DFT results

With DFT (r2SCAN), we obtain for a freestanding (110) thin film (t = 1.84 nm) of copper dialuminide (CuAl2) (space group I4/mcm, no. 140) (17 atomic layers, both faces Al-terminated and cut 1.35 Å above the next Al layer, 300 K, current along [001], by projection on atomic spheres) a relative contribution of atomic layer 7 from the top (copper) to the ballistic conductance of 13.0 %, a relative contribution of atomic layer 8 from the top (aluminum) to the ballistic conductance of 2.5 % and a relative contribution of atomic layer 9 from the top (aluminum) to the ballistic conductance of 5.3 %.